First-principles data

1. hydroxylated monoclinic HfO2(-111), with 2.3 terminal OH and 2.3 bridging OH per nm², surface Hf atom (bonded to 7 O, and to N of the adsorbate; 1.9 Å below the adsorbate-free surface's top heavy atom) beside reacted W(NtBu)2(NMe2)2 (turned into C12H31N4OW (with OH from the slab, on Hf and O)), coverage 0.57 per nm²: r²SCAN+rVV10 (remark: other products may be lower) d_min(Hf–O) 2.02 Å, longest Hf–O bond length 2.77 Å, d(Hf–N_ads) 2.43 Å